* orthorhombic Pd3 Se2(100) surface (Cmcm), t_film = 7.1 Å: HISS (remark: doubtful) density of electronic states g(E) within roughly 0.2 eV on either side of the Fermi level 0.384 states/eV per atom
* GaB2P3 (Imm2): r2SCAN ΔEf -0.3 eV/atom
* YFeB (P4/nmm): HSE06 magnetic moment per atom 0.6 μB/atom
* zeta′-Au5Sn: rev-vdW-DF2 density of electronic states g(E) within roughly 0.4 eV on either side of the Fermi level 0.283 states/eV per atom
* CoPt3Cu4 (P-1): HISS magnetic moment per atom 0.3 μB/atom
* BaIrRhB2 (I-4m2), (100) surface, 7.8 Å film: HSE06 (remark: doubtful: it includes the strain energy of another functional's geometry) surface energy 1.6 J m⁻²
* hexagonal C1 Cu1 N1 S1 (P63mc), substitutional Hf on the Cu site (Hf_Cu), 1 out of 8: HSE06 ΔE_sub 2.4 eV
* monoclinic Cl6 Li1 Sb1 Tl2 (C2/m), neutral Tl vacancy (V_Tl), 30-atom host supercell: DD-RSH-CAM computed largest spacing between adjacent energy levels near the Fermi level 2.462 eV, computed electronic gap between occupied and empty levels 1.812 eV, total spin moment ms of the cell 1 μ_B, largest single-site spin moment (m_max) 0.217 μ_B
* tetragonal Ag12 Ga3 Sn1 (P4/mmm), substitutional Pb on the Ga site (Pb_Ga) (site 2 of 2), 1 out of 6: PBEsol (remark: doubtful) ΔE_sub 0.7 eV
* NiAlSn (F-43m), neutral Ni vacancy, 24-atom cell: r2SCAN average outward displacement of the defect's nearest neighbors -0.001 Å, greatest distance moved by any host atom 0.109 Å
* CuIrS2 (R-3m), (11-20) surface, 7.1 Å film: r2SCAN+SOC ionization potential 5.3 eV
* TiNi2Si6 (P-3m1): LDA density of electronic states g(E) within roughly 0.4 eV on either side of the Fermi level 0.393 states/eV per atom
* monoclinic Co3 Ni2 O8(100) surface (C2/m), t_film = 4.4 Å: r2SCAN average nearest-neighbor distance 1.826 Å, slab thickness d between the centres of the outermost atoms 3.144 Å, smallest interatomic separation 1.807 Å
* orthorhombic gallium monosulfide (Pnnm), neutral Ga vacancy (V_Ga), 64-atom host supercell: HSE06 computed largest spacing between adjacent energy levels near the Fermi level 2.261 eV, computed electronic gap between occupied and empty levels 0.000 eV [measured: undoped GaS (β): band gap = 2.5 eV (indirect)]
* monoclinic ordered Ga0.875Al0.125P (Pm): HSE06 computed largest spacing between adjacent energy levels near the Fermi level 2.195 eV, computed electronic gap between occupied and empty levels 2.195 eV
* hexagonal Pt2 Sc1 Zn3 (P6/mmm), neutral Sc vacancy (V_Sc), 36-atom host supercell: SCAN+rVV10 density of electronic states g(E) within roughly 0.4 eV on either side of the Fermi level 0.441 states/eV per atom
* fergusonite lutetium orthotantalate (C2/c), substitutional Cd on the Lu site (Cd_Lu), 1 out of 4: MVS total spin moment ms of the cell 0.951 μ_B, largest single-site spin moment (m_max) 0.099 μ_B
* cubic Fe1 V2 W1(110) surface (Fm-3m), t_film = 8.3 Å: HSE06 computed bandgap energy 0.0 eV
* triclinic O7 Ti2 V2 (P-1): r2SCAN largest single-site spin moment (m_max) 1.514 μ_B
* Zr8N2O (C2/m), (010) surface, 3.8 Å film: LDA density of electronic states g(E) within roughly 0.2 eV on either side of the Fermi level 1.151 states/eV per atom
* tetragonal In2 Zr1(001) surface (I41/amd), t_film = 20.3 Å: LDA density of electronic states g(E) within roughly 0.2 eV on either side of the Fermi level 0.415 states/eV per atom
* Cr2Mn3Al (P4/mmm): r2SCAN (remark: without LO-TO splitting) highest phonon wavenumber at q = 0 (without LO–TO splitting) 391 cm^-1
* tetragonal Bi2 Ga2 Sn1 (I4/mmm), substitutional In on the Sn site (In_Sn), 1 out of 5: PBEsol density of electronic states g(E) within roughly 0.4 eV on either side of the Fermi level 0.526 states/eV per atom
* trigonal Au1 In6 Sr2 (P-3), neutral Sr vacancy (V_Sr), 27 atoms per supercell, pure elements as reference: PBEsol formation enthalpy 2.3 eV